Formula	Space group	Method	Remark	Highest zone-center phonon [cm-1]
AuCuSn2	P-3m1, no. 164	optB88-vdW	without LO-TO splitting	207